DFT results

AgCuO4Y2 (C2/m) | r2SCAN | heat of formation: -2.5 eV per atom
PmS2 (P21/c) | r2SCAN | heat of formation: -2.0 eV per atom